Task: estimate the HSE06 on r²SCAN geometries result for an O atom (bonded to 2 In, 1 Ga and 1 Zn; to 1 In, 1 Ga and 1 Zn without the defect; 3.76 Å from the defect) at interstitial H (charge +1; as a hydroxyl; nearest metals Ga at 2.5 Å, In at 2.7 Å, In at 2.7 Å, In at 2.8 Å and Zn at 3.1 Å) in low-density amorphous InGaZnO4 (5.53 g/cm³) (remark: such values missed their lab check; a learned potential made the glass).
Answer: C_Q (e²qQ/h) of ¹⁷O 4.76 MHz

Q: What does r2SCAN give for an O atom (bonded to 1 In, 1 Ga and 1 Zn; 3.60 Å from the defect) at an O vacancy holding one H (charge -1; as H on metal; the missing O was bonded to 1 In, 1 Ga and 2 Zn; nearest metals Ga at 1.5 Å, In at 1.9 Å, Zn at 2.2 Å, In at 3.0 Å and In at 3.6 Å) in amorphous In-Ga-Zn oxide (In:Ga:Zn = 2:1:2) (remark: such values missed their lab check; a learned potential made the glass; metals trap two of the electrons, and in HSE06 such forms are almost never as stable as charge +1)?
A: The C_Q (e²qQ/h) of ¹⁷O is 4.78 MHz and the EFG asymmetry parameter η is 0.85.

Task: estimate the r2SCAN result for an O atom (bonded to 2 In and 2 Ga; 3.16 Å from the defect) at an O vacancy (charge +2; the missing O was bonded to 2 In and 2 Ga; nearest metals Ga at 2.2 Å, In at 2.3 Å, In at 2.5 Å, Ga at 2.8 Å and Zn at 3.3 Å) in In-Ga-Zn oxide (amorphous, 4:1:1 metal atomic ratio) (remark: such values missed their lab check; a learned potential made the glass; includes a lasting rearrangement of the glass).
Answer: C_Q (e²qQ/h) of ¹⁷O -1.82 MHz and EFG asymmetry parameter η 0.59

Q: What does r2SCAN give for an O atom (bonded to 1 Ga and 3 Zn; to 1 In, 1 Ga and 2 Zn without the defect; 3.82 Å from the defect) at interstitial H (charge +1; as a hydroxyl; nearest metals Ga at 2.5 Å, Zn at 2.7 Å, In at 2.8 Å, Ga at 3.4 Å and Ga at 3.4 Å) in In-Ga-Zn oxide (amorphous, 1:3:2 metal atomic ratio) (remark: such values missed their lab check; a learned potential made the glass)?
A: The C_Q (e²qQ/h) of ¹⁷O is -3.54 MHz and the EFG asymmetry parameter η is 0.77.

Task: estimate the LAK on r²SCAN geometries result for an O atom (bonded to 1 In and 3 Zn at 1.94 to 2.17 Å) (the higher in coupling of 2 such) in amorphous In-Zn-O with In:Zn = 1:5 (non-defective cell, melt-quench realization 1) (remark: such values missed their lab check; a learned potential made the glass).
Answer: C_Q (e²qQ/h) of ¹⁷O 2.60 MHz

Q: What does r2SCAN give for an O atom (bonded to 2 Ga and 1 Zn; 3.90 Å from the defect) at interstitial H (charge +1; as a hydroxyl; nearest metals Zn at 2.4 Å, Zn at 2.4 Å, Zn at 2.5 Å, Ga at 2.6 Å and Ga at 2.7 Å) in amorphous Ga-Zn-O with Ga:Zn = 1:1 (remark: such values missed their lab check; a learned potential made the glass; includes a lasting rearrangement of the glass)?
A: The C_Q (e²qQ/h) of ¹⁷O is 5.57 MHz and the EFG asymmetry parameter η is 0.48.

Q: What does LAK on r²SCAN geometries give for an O atom (bonded to 2 In and 1 Ga; 3.40 Å from the defect) at an O vacancy (charge +2; the missing O was bonded to 2 In and 1 Ga; nearest metals In at 2.0 Å, In at 2.4 Å, Ga at 2.6 Å, Ga at 3.0 Å and Ga at 3.4 Å) in In-Ga-Zn oxide (amorphous, 3:2:1 metal atomic ratio) (remark: such values missed their lab check; a learned potential made the glass)?
A: The C_Q (e²qQ/h) of ¹⁷O is 5.26 MHz.

Q: What does LAK on r²SCAN geometries give for an O atom (bonded to 3 In and 1 Ga; 2.94 Å from the defect) at interstitial H (charge -1; as a hydroxyl; nearest metals Ga at 2.5 Å, In at 2.6 Å, Ga at 2.8 Å, In at 3.2 Å and In at 3.3 Å) in amorphous In-Ga-O with In:Ga = 1:1 (remark: such values missed their lab check; a learned potential made the glass; metals trap two of the electrons, and in HSE06 such forms are almost never as stable as charge +1)?
A: The C_Q (e²qQ/h) of ¹⁷O is -2.17 MHz.

Q: What does HSE06 on r²SCAN geometries give for an O atom (neighbours Zn at 1.86 Å (which has 3 O), Ga at 1.87 Å (4 O), Ga at 1.97 Å (4 O); 2.21 Å from the defect) at an O vacancy (charge +2; the missing O was bonded to 1 Ga and 3 Zn; nearest metals Ga at 2.1 Å, Zn at 2.2 Å, Zn at 2.4 Å, Zn at 3.1 Å and Zn at 3.1 Å) in amorphous Ga-Zn-O with Ga:Zn = 1:2 (remark: such values missed their lab check; a learned potential made the glass; the sign means little, as η is near 1)?
A: The C_Q (e²qQ/h) of ¹⁷O is 5.23 MHz and the EFG asymmetry parameter η is 0.94.

Task: estimate the HSE06 on r²SCAN geometries result for an O atom (bonded to 1 In and 3 Zn; 2.87 Å from the defect) at an O vacancy (charge +2; the missing O was bonded to 2 In, 1 Ga and 1 Zn; nearest metals In at 1.9 Å, Zn at 2.0 Å, Ga at 2.4 Å, In at 2.6 Å and Zn at 3.2 Å) in In-Ga-Zn oxide (amorphous, 1:1:4 metal atomic ratio) (remark: such values missed their lab check; a learned potential made the glass; the sign means little, as η is near 1).
Answer: C_Q (e²qQ/h) of ¹⁷O 2.72 MHz

Task: estimate the LAK on r²SCAN geometries result for an O atom (bonded to 3 Ga; 3.10 Å from the defect) at an O vacancy (charge +2; the missing O was bonded to 1 In and 2 Ga; nearest metals Ga at 1.7 Å, Ga at 1.9 Å, In at 2.2 Å, In at 3.2 Å and Ga at 3.5 Å) in amorphous In-Ga oxide (In:Ga = 1:2) (remark: such values missed their lab check; a learned potential made the glass).
Answer: C_Q (e²qQ/h) of ¹⁷O 5.47 MHz

Q: What does r2SCAN give for an O atom (bonded to 1 In, 1 Ga and 1 Zn; 3.61 Å from the defect) at interstitial H (charge +1; as a hydroxyl; nearest metals Ga at 2.3 Å, Zn at 2.4 Å, Ga at 2.8 Å, In at 3.1 Å and Zn at 3.2 Å) in amorphous In-Ga-Zn oxide (In:Ga:Zn = 4:2:3) (remark: such values missed their lab check; a learned potential made the glass; the sign means little, as η is near 1)?
A: The C_Q (e²qQ/h) of ¹⁷O is 4.46 MHz and the EFG asymmetry parameter η is 0.94.

Q: What does r²SCAN with semicore states give for an O atom (bonded to 1 In and 3 Zn at 2.00 to 2.10 Å) in In-Ga-Zn oxide (amorphous, 3:1:2 metal atomic ratio) (non-defective cell, melt-quench realization 3) (remark: such values missed their lab check; a learned potential made the glass)?
A: The C_Q (e²qQ/h) of ¹⁷O is -2.53 MHz.

Task: estimate the LAK on r²SCAN geometries result for an O atom (bonded to 3 In and 1 Ga; 2.90 Å from the defect) at an O vacancy holding one H (charge +1; as H on metal; the missing O was bonded to 4 In; nearest metals In at 2.0 Å, In at 2.3 Å, In at 2.5 Å, In at 2.7 Å and In at 3.6 Å) in In-Ga-Zn oxide (amorphous, 2:1:1 metal atomic ratio) (remark: such values missed their lab check; a learned potential made the glass).
Answer: C_Q (e²qQ/h) of ¹⁷O 2.43 MHz

Task: estimate the HSE06 on r²SCAN geometries result for an O atom (bonded to 1 In, 1 Ga and 2 Zn at 1.84 to 2.14 Å) in In-Ga-Zn oxide (amorphous, 1:4:1 metal atomic ratio) (non-defective cell, melt-quench realization 2) (remark: such values missed their lab check; a learned potential made the glass).
Answer: C_Q (e²qQ/h) of ¹⁷O 3.25 MHz

Task: estimate the HSE06 on r²SCAN geometries result for an O atom (bonded to 2 Ga and 1 Zn at 1.84 to 1.95 Å) in In-Ga-Zn oxide (amorphous, 2:2:1 metal atomic ratio) (non-defective cell, melt-quench realization 7) (remark: such values missed their lab check; a learned potential made the glass).
Answer: C_Q (e²qQ/h) of ¹⁷O 6.18 MHz

Task: estimate the LAK on r²SCAN geometries result for an O atom (neighbours Ga at 1.79 Å (which has 4 O), Ga at 1.79 Å (4 O), Zn at 2.39 Å (5 O); 2.58 Å from the defect) at an O vacancy holding one H (charge +1; as H on metal; the missing O was bonded to 1 Ga and 3 Zn; nearest metals Zn at 1.8 Å, Zn at 1.9 Å, Zn at 2.3 Å, Ga at 2.8 Å and Zn at 3.3 Å) in In-Ga-Zn oxide (amorphous, 1:3:6 metal atomic ratio) (remark: such values missed their lab check; a learned potential made the glass).
Answer: C_Q (e²qQ/h) of ¹⁷O -3.76 MHz and EFG asymmetry parameter η 0.84

Q: What does HSE06 on r²SCAN geometries give for an O atom (bonded to 3 Ga; 2.48 Å from the defect) at an O vacancy holding two H (charge +2; as one H on metal and a hydroxyl; the missing O was bonded to 3 Ga; nearest metals Ga at 1.8 Å, Ga at 1.8 Å, Ga at 2.6 Å, Ga at 3.1 Å and Ga at 3.5 Å) in amorphous Ga2O3 (remark: such values missed their lab check; a learned potential made the glass)?
A: The C_Q (e²qQ/h) of ¹⁷O is 5.97 MHz.

Task: estimate the r2SCAN result for an O atom (bonded to 1 In and 3 Zn; to 1 In and 2 Zn without the defect; 3.33 Å from the defect) at interstitial H (charge -1; as a hydroxyl; nearest metals Zn at 2.3 Å, Zn at 2.3 Å, Zn at 2.4 Å, Zn at 2.5 Å and Zn at 2.7 Å) in amorphous In-Zn-O with In:Zn = 1:3 (remark: such values missed their lab check; a learned potential made the glass; it may ionize in a larger cell; metals trap two of the electrons, and in HSE06 such forms are almost never as stable as charge +1; includes a lasting rearrangement of the glass).
Answer: C_Q (e²qQ/h) of ¹⁷O -3.14 MHz and EFG asymmetry parameter η 0.27

Q: What does LAK on r²SCAN geometries give for an O atom (bonded to 1 In, 1 Ga and 1 Zn at 1.84 to 2.17 Å) (the higher in coupling of 2 such) in In-Ga-Zn oxide (amorphous, 1:1:2 metal atomic ratio) (non-defective cell, melt-quench realization 1) (remark: such values missed their lab check; a learned potential made the glass)?
A: The C_Q (e²qQ/h) of ¹⁷O is 5.47 MHz.

Task: estimate the r²SCAN with semicore states result for an O atom (bonded to 1 In and 3 Ga at 1.96 to 2.28 Å) in amorphous In-Ga oxide (In:Ga = 2:1) (defect-free, quenched sample 1) (remark: such values missed their lab check; a learned potential made the glass; the sign means little, as η is near 1).
Answer: C_Q (e²qQ/h) of ¹⁷O -1.86 MHz

Q: What does r²SCAN with semicore states give for an O atom (bonded to 2 In and 2 Zn at 1.92 to 2.59 Å) in amorphous In-Zn oxide (In:Zn = 1:2) (defect-free, quenched sample 2) (remark: such values missed their lab check; a learned potential made the glass)?
A: The C_Q (e²qQ/h) of ¹⁷O is 2.01 MHz.

Task: estimate the r²SCAN with semicore states result for an O atom (bonded to 2 In and 1 Ga at 1.81 to 2.24 Å) in amorphous In-Ga-O with In:Ga = 3:1 (non-defective cell, melt-quench realization 2) (remark: such values missed their lab check; a learned potential made the glass).
Answer: C_Q (e²qQ/h) of ¹⁷O 3.97 MHz

Q: What does r2SCAN give for an O atom (bonded to 1 In, 1 Ga and 1 Zn; 3.22 Å from the defect) at an O vacancy (charge +2; the missing O was bonded to 1 In, 2 Ga and 1 Zn; nearest metals Ga at 2.4 Å, Zn at 2.5 Å, In at 2.5 Å, Ga at 2.8 Å and Ga at 3.6 Å) in amorphous In-Ga-Zn oxide (In:Ga:Zn = 1:2:1) (remark: such values missed their lab check; a learned potential made the glass)?
A: The C_Q (e²qQ/h) of ¹⁷O is 4.91 MHz and the EFG asymmetry parameter η is 0.80.

Q: What does HSE06 on r²SCAN geometries give for an O atom (bonded to 4 In; 3.74 Å from the defect) at an O vacancy (charge 0; the missing O was bonded to 3 In; nearest metals In at 1.4 Å, In at 2.1 Å, In at 2.4 Å, In at 3.3 Å and In at 3.3 Å) in amorphous In-Zn-O with In:Zn = 2:1 (remark: such values missed their lab check; a learned potential made the glass)?
A: The C_Q (e²qQ/h) of ¹⁷O is -2.04 MHz.

Q: What does LAK on r²SCAN geometries give for an O atom (bonded to 2 In and 3 Zn at 1.93 to 2.55 Å) in amorphous In-Zn-O with In:Zn = 1:1 (non-defective cell, melt-quench realization 4) (remark: such values missed their lab check; a learned potential made the glass)?
A: The C_Q (e²qQ/h) of ¹⁷O is -2.62 MHz.